Calculated properties

formula	space group	system	method	remark	density of states N(E) averaged over approximately EF ± 0.2 eV [states/eV per atom]
PbSi3C3Sn	P3m1	isolated sheet, 1 layer	rev-vdW-DF2	doubtful: the k-mesh, or the interpolation on it, may be too coarse	0.229
CaCO	I4mm	(100) surface, 9.0 Å film	PBE+D3	-	0.551
Nb2AlC MAX phase	P63/mmc	(11-20) surface, 6.2 Å film	DFT (PBEsol)	-	0.695
Ta3Ti(110) surface	Fm-3m	4.7 Å film	DFT (PBE)	-	1.350